DFT results

Q: What does r2SCAN+rVV10 give for a surface Ir atom (bonded to 9 Ir, and to N of the adsorbate; 0.1 Å above the adsorbate-free surface's top heavy atom; one of 2 alike) beside intact adsorbed Al(NMe2)3 on adsorbate-free Ir (111) facet (coverage 0.98 per nm²)?
A: The minimum bond distance r<sub>min</sub>(Ir–Ir) is 2.69 Å, the longest Ir–Ir bond is 2.82 Å and the surface–adsorbate Ir–N bond length is 2.17 Å.